Simulation summary

Formula; Symmetry; Case; Theory; Remark; Surface formation energy [J/m²]
(010)-oriented orthorhombic K3SeI surface; Pnma, no. 62; -; r²SCAN+rVV10; perhaps lowered by a distortion; 0.3
(12-1)-oriented monoclinic Mg7Zn16SnS24 surface; Pm, no. 6; -; DFT (r2SCAN); -; 0.5
(001)-oriented tetragonal Ag2CdZn surface; P4/mmm, no. 123; -; r²SCAN+rVV10; -; 1.3
(001)-oriented orthorhombic MnPd3Cu4 surface; Pmm2, no. 25; -; DFT (r2SCAN); -; 1.7
(01-12)-oriented rhombohedral Mg3Pd3Zn2 surface; R3m, no. 160; -; DFT (r2SCAN); -; 1.2
(100)-oriented sillenite Bi12AlO20 surface; -; -; DFT (r2SCAN); -; 0.5
Cs2WO4; Pnma; (102) surface; r²SCAN+rVV10; -; 0.3
(10-13)-oriented hexagonal LaTaSi3 surface; P63/mmc, no. 194; -; DFT (r2SCAN); -; 1.6